Ta3Nb4 [I4/mmm] was studied in PBEsol, where its DOS within ~0.4 eV of E_F equals 1.373 states/eV per atom.
tetragonal Nb4WSi3 [I4/mcm] was studied in r2SCAN, where its DOS within ~0.4 eV of E_F equals 0.537 states/eV per atom.
orthorhombic LaIr2GeP [Cmme] was studied in N12, where its DOS within ~0.4 eV of E_F equals 0.589 states/eV per atom.
Within vdW-DF3-opt2, La2SnGe2 [P4/mbm] is found to have a DOS within ~0.4 eV of E_F of 0.454 states/eV per atom.
Neutral H at an interstitial site in tetragonal Sr2Zn3Al4Si [P-4m2] (30-atom simulation cell) was studied in HISS, where its DOS within ~0.4 eV of E_F equals 0.246 states/eV per atom.
Within r²SCAN+D3(BJ), monoclinic Sn2Mo2S7Te [Cm] is found to have a DOS within ~0.4 eV of E_F of 0.377 states/eV per atom.
Within SOGGA, a Si dopant on a Ga site (next to 4 Cu, 4 Ga and 2 Pd) in orthorhombic Pd2Cu3Ga8 [Cmmm] (1 out of 16) is found to have a DOS within ~0.4 eV of E_F of 0.312 states/eV per atom.
A neutral Pt monovacancy (site 1 of 2) in tetragonal MnRhPt6 [I4/mmm] (32-atom simulation cell) was studied in r2SCAN, where its DOS within ~0.4 eV of E_F equals 1.014 states/eV per atom, its spin polarization near E_F equals -0.22 %, its net spin magnetic moment per cell equals 1.178 μ_B and its highest spin moment of any atom equals 4.258 μ_B.
Within r²SCAN+rVV10, a neutral Bi vacancy in Hf3Zr3GaBi2 [P-62m] (27-atom cell) is found to have a DOS within ~0.4 eV of E_F of 0.590 states/eV per atom.
tetragonal SrPtNiGa2 [P4/nmm] was studied in N12, where its DOS within ~0.4 eV of E_F equals 0.513 states/eV per atom.
A neutral Mg monovacancy in tetragonal MgIr3 [I4/mmm] (32-atom simulation cell) was studied in HSE06, where its DOS within ~0.4 eV of E_F equals 0.547 states/eV per atom.
A Rh dopant on a Pt site in MnP-type PtSi (12.5% Rh-doped) was studied in HSE06, where its DOS within ~0.4 eV of E_F equals 0.180 states/eV per atom.
Within HSE12s, a Sn dopant on an Al site (site 1 of 4) in trigonal NiCu5Al4 [P3m1] (25% Sn-doped) (remark: doubtful: the cells may be in different spin or electronic states, so their differences needn't come from the stated change) is found to have a DOS within ~0.4 eV of E_F of 0.279 states/eV per atom.
Within optB88-vdW, rhombohedral Co3Ga3Ge [R-3m] is found to have a DOS within ~0.4 eV of E_F of 0.642 states/eV per atom, a spin polarization near E_F of -7.36 % and a highest spin moment of any atom of 0.309 μ_B.
AgIn12Bi6 [R-3] was studied in HSE06, where its DOS within ~0.4 eV of E_F equals 0.430 states/eV per atom.
Within SOGGA, a Pb dopant on a Sn site in hexagonal ZrCuSn [P-6m2] (1 out of 12) is found to have a DOS within ~0.4 eV of E_F of 0.457 states/eV per atom.
A Zn dopant on an In site (4-fold site) in rhombohedral In2Ga2N3As [R3m] (1 out of 8) was studied in PBEsol, where its DOS within ~0.4 eV of E_F equals 0.070 states/eV per atom.
Within r2SCAN, a Pd dopant on a Ru site in CsCl-type RuSi [Pm-3m] (1 out of 16) is found to have a DOS within ~0.4 eV of E_F of 0.280 states/eV per atom.
hexagonal La2IrGe3 [P6/mmm] was studied in r²SCAN-L, where its DOS within ~0.4 eV of E_F equals 0.432 states/eV per atom.
monoclinic PtPd5Cu6 [C2/m] was studied in HISS, where its DOS within ~0.4 eV of E_F equals 0.342 states/eV per atom.
BaMg3Ga2 [C2/m] was studied in r²SCAN+SOC, where its DOS within ~0.4 eV of E_F equals 0.435 states/eV per atom.
Within PBEsol, a neutral Zr monovacancy (site 2 of 3) in triclinic Zr5C3Sn2 [P-1] (30-atom simulation cell) is found to have a DOS within ~0.4 eV of E_F of 0.328 states/eV per atom.
Within HSE06, tetragonal Y4Ni3Bi8 [P-4m2] is found to have a DOS within ~0.4 eV of E_F of 0.443 states/eV per atom.
Within r2SCAN, monoclinic Rh10GeAs4 [C2/m] is found to have a DOS within ~0.4 eV of E_F of 0.419 states/eV per atom.
Within HSE06, a neutral C monovacancy (site 5 of 5) in monoclinic Zr3TiMoC5 [Cm] (30-atom simulation cell) is found to have a DOS within ~0.4 eV of E_F of 0.168 states/eV per atom.
A Mo dopant on a W site in tetragonal NbWCr2 [P4/mmm] (1 out of 8) was studied in HSE06, where its DOS within ~0.4 eV of E_F equals 0.530 states/eV per atom.
Within r2SCAN, monoclinic TiTaNb3C4 [Cm] is found to have a DOS within ~0.4 eV of E_F of 0.399 states/eV per atom and a ΔH_mix relative to TiNb4C4 (I4/m) and TiTa4C4 (I4/m) of -1.401 meV per atom.
Sc substituting for Y in Mg6YTi [P4/mmm] (1 in 4) was studied in PBEsol (remark: doubtful), where its DOS within ~0.4 eV of E_F equals 0.838 states/eV per atom and its net spin magnetic moment per cell equals 7.321 μ_B.
A Hg dopant on an Al site (next to 3 Al and 8 Cu) in η2-AlCu (20% Hg-doped) was studied in mBEEF, where its DOS within ~0.4 eV of E_F equals 0.231 states/eV per atom.
A Co dopant on a Rh site (10-fold site) in hexagonal YRh4Ga6 [P-6m2] (1 out of 12) was studied in PBEsol, where its DOS within ~0.4 eV of E_F equals 0.406 states/eV per atom.
Within LDA, Ge5Si5C2 [P1] is found to have a DOS within ~0.4 eV of E_F of 0.135 states/eV per atom.
A neutral Sn monovacancy (site 2 of 3) in trigonal ScRu3Sn2 [P-3m1] (36-atom simulation cell) was studied in PBEsol (remark: doubtful), where its DOS within ~0.4 eV of E_F equals 0.771 states/eV per atom.